Calculated properties

tetragonal F<sub>4</sub>PdSr [I4/mcm, tetragonal] by a learned potential, on slabs that it relaxed and DFT didn't → Wulff-averaged surface energy from slabs optimized by a machine learning interatomic potential without DFT relaxation 0.56 J/m^2, Wulff area fraction of the main facet family from slabs relaxed with a machine-learning potential but not with DFT 50 %, flatness of the Wulff construction from slabs optimized with a machine-learned interatomic potential and not with DFT 1.11, elongation of the equilibrium crystal shape from slabs relaxed with a machine-learned potential rather than DFT 1, equilibrium morphology sphericity (slabs optimised by ML potential, not by DFT) 0.86